Computed values

| Crystal | Symmetry | System | Functional | Calculated Eg [eV] |
|---|---|---|---|---|
| K4Na2SbBi | P-6m2 | -3.6% uniaxial strain along [1-100] | HSE06 | 0.54 |
| O3PbPt | Cmcm, No. 63 | - | r2SCAN | 0.54 |
| N8Sc3Ti5 | R-3m, No. 166 | +2% uniaxial strain along [1-100] | PBEsol | 0.00 |
| Ag3CoNi4 | P4mm, No. 99 | +3% biaxial strain in the (100) plane | v2-sregTM | 0.00 |
| Nb3S2Te4 | P3m1, No. 156 | at 4.5 GPa | HSE06+D3(BJ) | 0.00 |
| GeMnSc | I4/mmm, No. 139 | - | r2SCAN+rVV10 | 0.00 |
| Se3Sn4Ta4Te | I4mm, No. 107 | -1% biaxial strain in the (001) plane | HSE06+D3(BJ) | 0.00 |
| C6H2F4 | P21/c, No. 14 | at 2 GPa | rVV10 | 3.57 |
| As4Ba2In2Sr | C2/m, No. 12 | +0.8% biaxial strain in the (001) plane | HSE06 | 0.73 |
| S6SnZr2 | P-3m1, No. 164 | -2.4% biaxial strain in the (0001) plane | HSE06+D3 | 1.54 |
| GaIn6P2Sb5 | R3m, No. 160 | - | LDA | 0.00 |
| SnTeS4 | P-1 | -0.5% biaxial strain in the (100) plane | GW (G0W0 from r2SCAN) | 1.48 |